DFT results

Crystal, Symmetry, System, Functional, Result
Hf3TaTi2N6, C2/m, biaxially strained by -4.5% in the (001) plane, PBEsol, DOS within ~0.4 eV of E_F 0.360 states/eV per atom; E_strained − E_unstrained 90.44 meV atom⁻¹; mean in-plane stress σ_∥ (positive = tensile) -31.95 GPa
TiHf2Si6, C222, lattice parameters set to TiTa2Si6 values, PBEsol, DOS within ~0.2 eV of E_F 0.364 states/eV per atom
Al6P5As, P3m1, at a pressure of 2 GPa, HSE06@PBE, computed bandgap energy 1.93 eV
hexagonal zinc monoselenide, -, biaxially strained by -1.2% in the (10-10) plane, PBE, E_strained − E_unstrained 2.419 meV atom⁻¹; mean in-plane stress σ_∥ (positive = tensile) -1.296 GPa